| Formula | System | Functional | Result |
|---|---|---|---|
| hercynite (Al$_{2}$FeO$_{4}$) | neutral v$_\text{Al}$, 28-site supercell | PBEsol | electronic density of states near the Fermi level (within about 0.4 eV) 0.205 states/eV per atom; net spin magnetisation per cell 0.000 μ_B; max. atomic spin moment m$_{s}$ 3.445 μ_B |
| Heusler-type Mn$_{3}$Si | neutral v$_\text{Mn}$ (next to 8 Mn), 32-site supercell | r2SCAN | electronic density of states near the Fermi level (within about 0.4 eV) 0.825 states/eV per atom; spin polarisation near the Fermi level 25.47 %; net spin magnetisation per cell 53.59 μ_B; max. atomic spin moment m$_{s}$ 2.940 μ_B |